Computed values

| compound | space group | system | method | remark | result |
|---|---|---|---|---|---|
| CuIn3Sb2Te2 | P-4m2 | -3% uniaxial strain along [100], other dimensions held | r2SCAN meta-GGA | - | lowest optical phonon at the zone centre (negative if imaginary) 33.00 cm⁻¹ |
| CdCoS2 | P-4m2 | - | LAK | not the ground state | mean electron mass 1.05 m_e |
| YRu2In2C | P4/mmm | - | HSE06 hybrid DFT | - | density of states within about 0.2 eV of the Fermi level 0.373 states/eV per atom; shear modulus (Hill average) 85.74 GPa; Young's modulus (Hill average) 215.7 GPa; elastic constant C11 312.5 GPa; elastic constant C12 117.6 GPa; elastic constant C13 85.39 GPa |
| CaZrTeO6 | P312 | - | DFT (PBEsol) | - | elastic constant C33 100.2 GPa; elastic constant C44 39.36 GPa; Poisson's ratio (Hill average) 0.296; longitudinal speed of sound in a polycrystal 5.790 km/s; transverse speed of sound in a polycrystal 3.116 km/s; elastic Debye temperature 433.5 K |
| wurtzite-kesterite Ag2ZnSnS4 | - | - | HISS+SOC | - | calculated band gap 2.43 eV |
| ScGaO3 | Pcca | - | HSE06 hybrid DFT | - | calculated band gap 5.37 eV |
| MgCd2S3 | Immm | - | HSE06 hybrid DFT | - | energy of formation -0.91 eV/atom |
| MgZn5O6 | P31m | - | r2SCAN meta-GGA | - | lowest optical phonon at the zone centre (negative if imaginary) 100.2 cm⁻¹; mean lattice thermal conductivity at 300 K 29.91 W/(m K); lattice thermal conductivity across the c axis at 300 K 28.45 W/(m K); lattice thermal conductivity along the c axis at 300 K 32.85 W/(m K); mean lattice thermal conductivity at 300 K with a single isotope of each element 32.33 W/(m K) |
| Ta2NbGeSi5 | C2 | - | DFT (PBEsol) | - | bulk modulus 189 GPa |
| ScTiNbAu | P4mm | - | rSCAN | doubtful | mean Fermi velocity 3.129 10⁵ m/s |
| β-Bi2Ti4O11 | - | - | PET-OMAD-S (machine-learned potential) | without LO-TO splitting | top optical phonon 862 cm-1 |
| Hf3C2O | P-3m1 | - | RPA@r2SCAN | - | energy of formation -1.61 eV/atom |
| ScIr2In | Fm-3m | - | r2SCAN meta-GGA | - | elastic Debye temperature 304.6 K |
| CuPt-ordered In0.5Al0.5P | - | at 3 GPa | BEEF-vdW | - | volume 22.7 Å³/atom |
| YSn2N3 | P-3m1 | - | vdW-DF2 | - | bulk modulus 110 GPa |
| Cs2HgClBr3 | Immm | -0.5% biaxial strain in the (100) plane | DFT-LDA | - | volume 35.2 Å³/atom |
| ordered Mg0.2Hg0.8S0.2Se0.8 | R3m | - | PET-OMAD-S (machine-learned potential) | - | volume 27.5 Å³/atom |
| ZrMoN2 | Amm2 | - | DFT (PBEsol) | - | volume 10.9 Å³/atom |
| BaCuAl2 | R-3m | - | r2SCAN meta-GGA | - | phonon-limited resistivity at 300 K 30.0 μΩ cm |
| Sc2S2Te | P-3m1 | - | optB88-vdW | - | energy of formation -1.84 eV/atom |
| Ag2Al | Cm | - | PET-OMat-S (machine-learned potential) | without LO-TO splitting | top optical phonon 246 cm-1 |
| Cd2MgS2Te | Imm2 | - | mBEEF | - | volume 27.8 Å³/atom |
| chalcopyrite InGaP2 | I-42d | - | r2SCAN meta-GGA | - | density 4.488 g/cm³; mean distance to the nearest neighbour 2.415 Å; lattice constant a 5.688 Å; lattice constant c 11.28 Å; shortest distance from Ga to another atom 2.370 Å |
| Cd2SnSiP4 | I-4 | - | r2SCAN meta-GGA | - | lowest optical phonon at the zone centre (negative if imaginary) 63.94 cm⁻¹; mean lattice thermal conductivity at 300 K 12.10 W/(m K); lattice thermal conductivity across the c axis at 300 K 12.49 W/(m K); lattice thermal conductivity along the c axis at 300 K 11.32 W/(m K); mean lattice thermal conductivity at 300 K with a single isotope of each element 12.50 W/(m K) |